Crystal & Case & Theory & Remark & d_min(Zr–O) [angstrom] & Length of the longest zirconium–oxygen bond [angstrom] & Interatomic distance of the Zr-F bond (substrate to adsorbate) [angstrom] \\
\hline
hydroxyl-covered monoclinic ZrO₂(-111) with a bridging OH density of 4.5 × 10¹⁴ cm⁻² & surface Zr atom (bonded to 6 O, and to F of the adsorbate; 1.6 Å below the adsorbate-free surface's top heavy atom; one of 2 alike) beside intact adsorbed HfF4, surface coverage 0.75 nm⁻² & r²SCAN+rVV10 & a bond of the surface opens & 2.03 & 2.28 & 2.27 \\